Li5Co3Mn2O10 (C2, no. 5); r2SCAN meta-GGA; mass density: 4.70 g/cm3; decomposition energy (negative if stable): 44 meV per atom; cohesive energy Ec: 4.74 eV atom⁻¹
double perovskite Tb2NiMnO6; r2SCAN+U; mass density: 8.03 g/cm3; decomposition energy (negative if stable): -49 meV per atom
Cs2O (caesium oxide) (Pnma, no. 62); r2SCAN meta-GGA; mass density: 4.57 g/cm3; decomposition energy (negative if stable): 34 meV per atom; cohesive energy Ec: 2.48 eV atom⁻¹; vs experiment: Cs2O (R-3m): cohesive energy 2.59 eV per atom (298 K); Cs2O (hexagonal, R-3m): density 4.65 g/cm³ (298 K)
RuRhGaGe2 (P-4c2, no. 116); r2SCAN meta-GGA; mass density: 9.11 g/cm3; decomposition energy (negative if stable): 30 meV per atom; cohesive energy Ec: 4.89 eV atom⁻¹
WS2 (P31m); DFT (PBE); mass density: 6.39 g/cm3; decomposition energy (negative if stable): 206 meV per atom; cohesive energy Ec: 5.46 eV atom⁻¹; vs experiment: WS2 (P63/mmc): cohesive energy 5.78 eV per atom; WS2 (phase not stated): density 7.5 g/cm³ (hexagonal)
Cu2Ni2MnF10 (P2_1/c, no. 14); r2SCAN+U; mass density: 4.68 g/cm3; decomposition energy (negative if stable): 14 meV per atom
SrMgTiO4 (P4mm, no. 99); r2SCAN meta-GGA; mass density: 4.34 g/cm3; decomposition energy (negative if stable): 103 meV per atom; cohesive energy Ec: 6.01 eV atom⁻¹
Ca2Ga (Fm-3m, no. 225), non-spin-polarized; r2SCAN meta-GGA; mass density: 2.53 g/cm3; cohesive energy Ec: 2.59 eV atom⁻¹; Fermi-level density of states: 2.65 per eV per atom